[DFT (r2SCAN)] InGaZnO₄ in a low-density amorphous state at 5.53 g/cm³, H atom (neighbours In at 1.68 Å (which has 3 O); nearest O at 2.36 and 2.58 Å) at an O vacancy holding one H (charge 0; as H on metal; the missing O was bonded to 2 In and 1 Zn; nearest metals In at 1.9 Å, In at 2.3 Å, Zn at 2.4 Å, In at 3.2 Å and Zn at 3.3 Å) (remark: not checked against measurements; a learned potential made the glass; this form is never the stable one in HSE06): isotropic hyperfine coupling a_iso(¹H) = 74.8 MHz, ¹H hyperfine interaction along the principal axis of weakest coupling = 73.5 MHz, A_mid(¹H) (hyperfine principal value of intermediate magnitude) = 73.6 MHz, principal ¹H hyperfine coupling constant of greatest magnitude = 77.3 MHz
[DFT-PBEsol] Zn/Ge co-substituted wurtzite AlN with cation-site fractions of 16.7% Zn and 16.7% Ge, no applied stress, one SQS realization with cell contents Al₃₂Zn₈Ge₈N₄₈ (remark: the same calculation in r2SCAN+rVV10 missed its lab check): optical dielectric constant normal to the c-axis = 5.11, high-frequency dielectric constant parallel to the c axis = 5.34
[ωB97X-D3(BJ)] gaseous MoH2F2⁺, doublet, rearranged, cation of: difluorodihydridomolybdenum: distance between the closest pair of molybdenum and hydrogen atoms = 1.795 Å, distance between the closest pair of molybdenum and fluorine atoms = 1.767 Å
[DFT (LDA)] Pca2₁ ZrO₂ with La on 6.25% and Ta on 6.25% of the cation sites, stress-free, one Zr₂₈La₂Ta₂O₆₄ SQS, monodomain, 1 = long axis, 3 = polarization direction with fluorite as the nonpolar reference (remark: not checked against measurements): e33 = -2.00 C/m2, e31 = -1.35 C/m2, e32 = -1.63 C/m2, e15 = -0.17 C/m2, e24 = 0.83 C/m2
[LAK on r²SCAN geometries] amorphous Ga-Zn-O with Ga:Zn = 1:5, Zn atom (bonded to 4 O at 1.92 to 2.06 Å), undefected host, quenched structure no. 1 (remark: such values missed their lab check; a learned potential made the glass): ⁶⁷Zn quadrupolar coupling constant C_Q = 23.9 MHz
[r²SCAN ΔSCF on r²SCAN+rVV10 geometries] O-covered Mo(110) (0.50 ML, threefold sites, 2×1), surface Mo atom (bonded to H, O and 10 Mo, and to S of the adsorbate; 1.1 Å below the adsorbate-free surface's top heavy atom) beside reacted BuSH (split into C4H9S (on Mo) and H (on Mo)), adsorption density 0.89 nm⁻² (remark: its lab check passed, but had no case like this; other products may be lower): molybdenum 3d5/2 electron binding energy below the Fermi level after calibration against a single experimental peak = 228.10 eV, ΔEB(Mo 3d5/2) relative to the substrate line = 0.21 eV, initial-state part of BE(Mo 3d5/2) − BE(substrate Mo 3d5/2) = 0.30 eV, Mo 3d5/2 final-state shift vs. the substrate line = -0.09 eV
[PBEsol ΔSCF on r²SCAN+rVV10 geometries] bare alpha-Al₂O₃ (0001), surface Al atom (bonded to 3 O, and to C of the adsorbate; 0.5 Å above the adsorbate-free surface's top heavy atom; one of 2 alike) beside reacted InMe3 (split into CH3In (on O) and 2 × CH3 (on Al)), adsorption density 0.73 nm⁻² (remark: its lab check passed, but had no case like this; its calibration, in a metal, may not carry over; other products may be lower): binding energy Eb of the aluminum 2p3/2 level with respect to the vacuum level of the surface without adsorbates (calibrated to one measured line) = 77.68 eV
[B3LYP-D4/C-PCM] third transition state for Si–N bond cleavage by aqueous HF₂⁻ in the silicon nitride cluster model SiF₃-NHSiH₃, 3 further explicit waters, etchant at 1 mol/L, associative path; at this point: Si-O forms: Si(central)–N(leaving) bond length = 1.896 Å, imaginary-mode frequency νi (magnitude) = 72 cm^-1, incipient Si–O bond length = 3.185 Å, angle between the incoming and leaving groups at the reaction center = 84 deg
[a mean-field microkinetic model on rev-vdW-DF2 (worse than guessing on published processes)] ruthenium deposition on Ru(0001) via successive (η6-PhEt)Ru(η4-butadiene) and O₂ thermal ALD half-cycles, doses: 10 Pa for 2 s then 100 Pa for 10 s, with 5 s purges, PhEt: ethylbenzene (remark: this model missed its lab check; the precursor already loosens a ligand as it lands; the model has no sink for the precursor's carbon, so any that stays limits growth; self-limited growth; may be a numerical spike): net growth per cycle (GPC) of Ru at 300 °C = 2.1 atoms/nm²
[DFT-PBEsol] lanthanum and silicon co-doped monoclinic Hf₀.₅Zr₀.₅O₂ (P21/c) on 12.5% and 6.25% of cation sites respectively, with 3.12% of O sites vacant for charge compensation, no applied stress, one SQS realization with cell contents Hf₁₃Zr₁₃La₄Si₂O₆₂: direction-averaged clamped-strain static permittivity = 20.4, smallest eigenvalue of the static εr tensor at zero strain change = 18.2, middle eigenvalue of the static dielectric tensor at fixed strain = 20.4, greatest principal value of the static relative permittivity tensor at zero strain change = 22.5
[hybrid DFT (HSE06)] N₂ interstitial in amorphous Ga-Zn oxide with a cation ratio of Ga:Zn = 5:1, for EF at the CB minimum and a reservoir of N₂ gas, at the edge of a void where it settles at charge 0 as undissociated N₂, one N having zero metal coordination and its partner attached to Ga at 2.27 Å (remark: a learned potential made the glass; not checked against measurements; without dispersion; one site in one model): energy of formation for charge state 0 = 1.24 eV
[ωB97M-V//ωB97X-D3(BJ)] gas-phase dissociative electron attachment e⁻ + MoO2Cl2(OMe2) → MoOCl2(OMe2)⁻ (as loosely held pieces) + O (remark: not checked against measurements): 0 K thermochemical limit for the reaction = 3.81 eV
[ωB97M-V/SMD//B3LYP-D4 with 12 explicit outer waters plus a DLPNO-CCSD(T) correction found without them] reaction [SnCl₃(OH)₃]²⁻ + Cl⁻ + H⁺ ⇌ [SnCl₄(OH)₂]²⁻ + H₂O in aqueous solution (remark: not checked against measurements, and ωB97M-V/SMD's mean absolute error on binding constants is 1.8 log units): log K at 25 °C = 2.6
[harmonic transition-state theory on r²SCAN+rVV10//rev-vdW-DF2] HfCl₂* → HfCl* + Cl* on Si-terminated HfSi(210) (b < c < a) (remark: the same calculation in rev-vdW-DF2 missed its lab check on barriers): log10 of the forward rate constant in s⁻¹ at 200 °C = -2.7, log10 of the forward rate constant in s⁻¹ at 300 °C = 0.1, log10 of the forward rate constant in s⁻¹ at 400 °C = 2.1, log10 of the reverse rate constant in s⁻¹ at 300 °C, per site at unit coverages = 10.3
[HSE06 on r²SCAN geometries] amorphous multicomponent oxide with In, Ga and Zn cations in a mole ratio of 2:2:1, O atom (neighbours In at 2.12 Å (which has 5 O), In at 2.15 Å (5 O), In at 2.27 Å (6 O), In at 2.40 Å (5 O); 2.55 Å from the defect) at interstitial H (charge -1; as H on metal; nearest metals In at 1.9 Å, In at 2.0 Å, In at 2.8 Å, In at 3.1 Å and In at 3.4 Å) (remark: such values missed their lab check; a learned potential made the glass; usually not the lowest form at this charge): ¹⁷O quadrupolar coupling constant C_Q = 2.50 MHz, asymmetry ηQ of the quadrupole coupling tensor = 0.73
[rev-vdW-DF2] CHCHCH on Si-terminated RhSi(011) in the MnP structure, indexed with b < a < c: d_min(C–Si), adsorbate C to surface Si = 1.85 Å, d_min(C–Rh), adsorbate C to surface Rh = 2.24 Å, maximum C-H bond length within the adsorbate = 1.10 Å, d_max(C-C) within the adsorbate = 1.46 Å
[PBE0-D3(BJ)//ωB97X-D3(BJ)] gas-phase dissociative electron attachment e⁻ + TaCl4(dmp) → TaCl4 + dmp⁻, dmp: 3-dimethylaminopropyl (remark: not checked against measurements): 0 K thermochemical limit for the reaction = 3.23 eV
[r²SCAN with HSE06 band edges] cubic SrTiO₃, Zn replacing Ti (remark: a further charge may be stable): max. stable charge state q = 0.00 e, lowest stable charge state q = -2 e
[DFT (r2SCAN)] α-Ti (P6₃/mmc), Ti-vacancy-assisted migration of Ti-site Mg, path: the lowest for long-range travel within one plane: Em = 0.58 eV
[LAK on r²SCAN geometries] amorphous In-Ga-O with In:Ga = 3:1, O atom (bonded to 3 In at 2.02 to 2.07 Å), undefected host, quenched structure no. 4 (remark: such values missed their lab check; a learned potential made the glass): ¹⁷O quadrupolar coupling constant C_Q = 5.41 MHz
[ωB97M-V//ωB97X-D3(BJ)] Mo(C₂H₅)F₅···Al(C₂H₅)₂F product complex formed by gas-phase ligand exchange between MoF₆ and Al(C₂H₅)₃, spin-zero state (remark: not checked against measurements): H − H(separated reactants) at 298 K = -203.4 kJ/mol
[r²SCAN ΔSCF] amorphous In-Ga-Zn oxide (In:Ga:Zn = 1:3:2), In atom (neighbours O at 2.05, 2.06, 2.08 and 2.11 Å; nearest metal Zn at 3.10 Å; 3.49 Å from the defect) at interstitial H (charge +1; as a hydroxyl; nearest metals Zn at 2.5 Å, In at 2.7 Å, Zn at 2.8 Å, Ga at 3.0 Å and Zn at 3.0 Å) (remark: not checked against measurements; a learned potential made the glass; without the cell's charged background, about 0.2 eV higher per unit of positive charge): indium 3d core-level binding energy minus its mean value in the film without defects = 0.04 eV
[r²SCAN+rVV10] clean W(110), Mo(CO)6 adsorbed on a full inhibitor layer of benzotriazole (bound by benzotriazole → C6H5N3*; 2.0 per nm²), less one molecule per cell,, 1.48 nm² supercell (remark: not checked against measurements): E_ads of the molecule (negative = bound) = -0.56 eV
[DFT (r2SCAN)] V5SiB2 (I4/mcm), r2SCAN structure: G/A (ballistic) across (001) = 0.479 ×10¹⁵ S/m², G/A (ballistic) across (100) = 0.434 ×10¹⁵ S/m², G/A (ballistic) across (110) = 0.427 ×10¹⁵ S/m², G/A (ballistic) across (101) = 0.436 ×10¹⁵ S/m², G/A (ballistic) across (111) = 0.437 ×10¹⁵ S/m²